Calculated properties

According to r2SCAN+rVV10, BiSnBa2P (P2_1/m) has an average Bader volume per Ba atom of 31.3 Å3, an average Bader volume per Sn atom of 33.5 Å3, an average Bader volume per Bi atom of 56.4 Å3 and an average Bader volume per P atom of 38.1 Å3. According to DFT-r2SCAN, Co2KS2 (I4/mmm) has an average Bader volume per K atom of 19.5 Å3, an average Bader volume per Co atom of 11.7 Å3 and an average Bader volume per S atom of 24.7 Å3. According to DFT-r2SCAN, Mg5Pt4Ag (P4/mmm) has an average Bader volume per Mg atom of 5.3 Å3, an average Bader volume per Pt atom of 26.6 Å3 and an average Bader volume per Ag atom of 26.8 Å3. At the DFT-r2SCAN level, Sr3Pd2Si4 (C2/m) shows an average Bader volume per Sr atom of 19.4 Å3, an average Bader volume per Pd atom of 27.5 Å3 and an average Bader volume per Si atom of 24.3 Å3. According to DFT-r2SCAN, ZnRhNi3 (P2_1/m) has an average Bader volume per Ni atom of 11.0 Å3, an average Bader volume per Rh atom of 15.1 Å3 and an average Bader volume per Zn atom of 10.5 Å3. At the DFT-r2SCAN level, RuCaGe (P4/nmm) shows an average Bader volume per Ca atom of 15.1 Å3, an average Bader volume per Ru atom of 19.9 Å3 and an average Bader volume per Ge atom of 26.8 Å3. At the r2SCAN+U level, CoFr2F6 (Fm-3m) shows an average Bader volume per Fr atom of 39.3 Å3, an average Bader volume per Co atom of 6.1 Å3 and an average Bader volume per F atom of 15.2 Å3. At the DFT-r2SCAN level, ZnAuYCa (P4mm) shows an average Bader volume per Ca atom of 14.9 Å3, an average Bader volume per Y atom of 16.3 Å3, an average Bader volume per Au atom of 33.1 Å3 and an average Bader volume per Zn atom of 29.4 Å3. At the DFT-r2SCAN level, CuBa2GeSi2 (Fmmm) shows an average Bader volume per Ba atom of 27.8 Å3, an average Bader volume per Cu atom of 20.3 Å3, an average Bader volume per Ge atom of 27.7 Å3 and an average Bader volume per Si atom of 25.4 Å3. According to r2SCAN+rVV10, PuI2Cl6 (C2/c) has an average Bader volume per Pu atom of 18.9 Å3, an average Bader volume per I atom of 40.3 Å3 and an average Bader volume per Cl atom of 32.7 Å3. At the DFT-r2SCAN level, Os2DySi2 (I4/mmm) shows an average Bader volume per Dy atom of 15.5 Å3, an average Bader volume per Os atom of 21.6 Å3 and an average Bader volume per Si atom of 12.1 Å3. At the DFT-r2SCAN level, Ca3AuZn (C2/m) shows an average Bader volume per Ca atom of 21.0 Å3, an average Bader volume per Au atom of 45.3 Å3 and an average Bader volume per Zn atom of 38.2 Å3.